Simulation summary

compound  symmetry  functional  remark  highest-frequency Γ mode without LO–TO splitting [1/cm]
W5MoN6  P-6m2  PET-OMat-S (machine-learned potential)  without LO-TO splitting  464